Calculated properties

Crystal; System; Method; Remark; Co 2p3/2 binding energy shift relative to the substrate peak [eV]
bare Co(0001) slab; "surface Co atom (bonded to 9 Co, and to I of the adsorbate; level with the adsorbate-free surface's top heavy atom; one of 3 alike) beside reacted HI (split into I (on Co) and H (on Co)), at a coverage of 1.19/nm²"; RPBE ΔSCF on r2SCAN+rVV10 geometries; "its lab check passed, but had no case like this; other products may be lower; about the mean of a spin-split line"; -0.19